r2SCAN+SOC run on tetragonal Mg-Ag-In compound Mg₂Ag₂In (#127), (100) facet, 11.3 Å slab finished: surface formation energy = 0.88 J m⁻²
HISS run on monoclinic Ta-Nb compound Ta₈Nb₃ (#12), (001) facet, 10.9 Å slab (remark: doubtful: it includes the strain energy of another functional's geometry) finished: surface formation energy = 3.07 J m⁻²
HSE run on cubic Sc-Zr-Ru-Fe compound ScZrRuFe (#216), (110) facet, 11.1 Å slab (remark: doubtful: it includes the strain energy of another functional's geometry) finished: surface formation energy = 1.43 J m⁻²
r²SCAN run on orthorhombic Ta-Co compound Ta₅Co (#65), (010) facet, 6.6 Å slab finished: surface formation energy = 2.76 J m⁻²